First-principles data

crystal; case; method; force pulling the Ti back (at 9.79 fs) [eV/Å]; force pulling the Ti back (at 20.92 fs) [eV/Å]; force pulling the Ti back (at 33.46 fs) [eV/Å]; force pulling the Ti back (at 45.49 fs) [eV/Å]; force pulling the Ti back (at 62.5 fs) [eV/Å]; force pulling the Ti back (at 79.49 fs) [eV/Å]
bare C54-TiSi2(001); recoil ejection of Ti from the surface, kick along the outward normal to the Ti atom, which has 2 Ti-Ti and 8 Ti-Si bonds to the surface and lies 0.07 Å below the highest atom, 1.57 nm² cell at 0 K, one trajectory after a recoil of 7.239 eV; r2SCAN molecular dynamics; 2.63; 2.30; 2.34; 1.96; 1.53; 1.09